Formula, Symmetry, Case, measured, Functional, Remark, Average electron effective mass [m_0]
β-YPS, -, under 3 GPa, -, DFT (r2SCAN), -, 0.55
Ruddlesden-Popper distrontium titanate, -, +1% isotropic strain within the (001) plane, -, mBJ, doubtful, 0.83
hexagonal RbPbGeO₃F, "P-6m2, hexagonal", -, -, DFT (r2SCAN), -, 0.93
Zr3Pt4Sb4, I-42m, -, -, r²SCAN+D3(BJ), -, 0.46
monoclinic ordered Ca₃As₁.₅P₀.₅, "Cm, monoclinic", -, -, DFT (LDA), doubtful, 0.64
tetragonal Ga₅Al₂Sb₇ (gallium aluminum antimonide), "I-4m2, tetragonal", uniaxially strained by -1.2% along [001], -, DFT (r2SCAN), -, 0.05
monoclinic thiocarbamide, "P2₁/c, monoclinic", under 4 GPa, -, r²SCAN+D3(BJ), -, 1.27
tetragonal NaAlS₂ (sodium aluminum sulfide), "I-42d, tetragonal", -, -, DFT (r2SCAN), -, 0.30
triclinic Na₂H₁₆SO₁₂, "P-1, triclinic", +1.5% isotropic strain within the (001) plane, -, vdW-DF-C09, -, 0.53
orthorhombic ordered Cd₀.₂Zn₀.₈S₀.₄Se₀.₆, "Imm2, orthorhombic", -3% isotropic strain within the (100) plane, -, DFT (r2SCAN), -, 0.15
monoclinic LiH₃O₂, "C2/m, monoclinic", +0.75% isotropic strain within the (001) plane, -, rev-vdW-DF2, -, 0.56
tetragonal Ag₅FCl₄, "I4/mmm, tetragonal", -, -, DFT (r2SCAN), -, 0.32
triclinic KPH, "P1, triclinic", uniaxially strained by +3% along [100], -, PBEsol+D3(BJ), -, 0.50
orthorhombic Ag₂HgGeS₂Te₂, "Aem2, orthorhombic", -, -, TASK, -, 0.12
orthorhombic Al₄ZrGeS₁₀, "Amm2, orthorhombic", +0.5% isotropic strain within the (100) plane, -, TASK, doubtful, 1.24
hexagonal GaBN₂, "P-6m2, hexagonal", -, -, rev-vdW-DF2, -, 0.60
monoclinic RbAlP (rubidium aluminum phosphide), "C2/m, monoclinic", -, -, DFT (r2SCAN), -, 0.48
trigonal CsSnSbBr₆, "P312, trigonal", -, -, DFT-PBEsol, -, 0.64
chalcopyrite zinc silicon diphosphide, -, -0.8% isotropic strain within the (001) plane, "unstrained ZnSiP2 (I-42d): electron mass = 0.11 m_e (300 K, Hall effect)", DFT (r2SCAN), doubtful, 0.32
triclinic C₇H₇BrN₂S, "P-1, triclinic", under 2 GPa, -, DFT (LDA), -, 2.20
PdTe2Br6, P-1, -, -, r²SCAN+D3(BJ), -, 0.83
tetragonal ordered Al₀.₈Ga₀.₂As, "I-4, tetragonal", -, -, DFT (r2SCAN), doubtful, 0.32
orthorhombic C₂H₆Cl₅TaS, "Cmc2₁, orthorhombic", -, -, DFT (LDA), doubtful, 5.52
monoclinic C₈H₆S₂, "P2₁/c, monoclinic", uniaxially strained by -0.75% along [001], -, r²SCAN+D3(BJ), doubtful, 2.88
KRbCd2Ir2Cl12, C2, +2% uniaxial strain along [100], -, DFT (r2SCAN), doubtful, 4.94
rhombohedral HfSeH₂, "R3m, rhombohedral", -, -, hybrid DFT (HSE06), doubtful, 0.31
monoclinic ruthenium tetraoxide, "C2/c, monoclinic", +2% isotropic strain within the (001) plane, -, rev-vdW-DF2, -, 2.43
triclinic NaMnPO₅, "P-1, triclinic", under +4.5% shear between [001] and [010], -, DFT-PBEsol, doubtful, 1.64
monoclinic bismuth disulfide, "C2/m, monoclinic", -, -, rev-vdW-DF2, -, 0.22
tetragonal calcium silicon nitride, "P4/nmm, tetragonal", -, -, DFT-PBEsol, -, 0.46
tetragonal Na₂GaBO₄, "I-4, tetragonal", -, -, DFT (r2SCAN), -, 0.45
orthorhombic ordered Sc₀.₂In₀.₆Al₀.₂N, "Imm2, orthorhombic", -, -, r²SCAN+SOC, -, 0.16